* Ni3In3Sn2 [Pmm2]: DFT-PBEsol mean atomic volume 20 Å^3/atom
* half-Heusler HfNiSi, (001) in-plane biaxial strain of -2.25%: DFT-PBEsol calculated minimum direct energy gap 0.977 eV
* Pb2TiSnO6 [Fm-3m, cubic], +1% uniaxial strain parallel to [110]: DFT-PBEsol mass density 8.780 g cm⁻³, average nearest-neighbour interatomic distance 2.120 Å, min. O–1NN distance 1.945 Å, maximum distance from O to its first-shell neighbors 2.053 Å, strain averaged over the two transverse directions -0.333 %
* KLaRu2O6 [P4/mmm, tetragonal], ε = +2.4% along [001], all other strain components zero: DFT-PBE average nearest-neighbour interatomic distance 2.138 Å, min. O–1NN distance 1.919 Å, maximum distance from O to its first-shell neighbors 2.040 Å